Formula & System & Method & Distance from the Be atom to its nearest neighbour, Te (charge -2) [Å] & Displacement of the Be atom from the lattice site (charge -2) [Å] \\
\hline
hexagonal molybdenum(IV) telluride & beryllium substituting for molybdenum & DFT-HSE06 & 2.52 & 1.31 \\